DFT results

At the DFT-r2SCAN level, PbCuHo [P6<sub>3</sub>/mmc] shows a volume of 22.1 Å³/atom.
At the DFT-r2SCAN level, SrMgIr2Si [P4/nmm] shows a volume of 18.8 Å³/atom.